Computed values

Within MACE-MPA-0 (machine-learned potential), tetragonal Sr2IrH5 (I4mm, tetragonal) is found to have a volume of 14 Å³ per atom.